{"formula": "monoclinic Co2GeSi", "sg": "P2_1", "xc": "PBEsol", "unit-cell edge length a [Å]": 4.475, "unit-cell parameter b [Å]": 4.476, "unit cell dimension c [Å]": 4.486, "volumetric mass density [g/cm^3]": 8.079, "mean nearest-neighbour (NN) spacing [Å]": 2.321, "interaxial angle β in the conventional cell [degrees]": 90.53}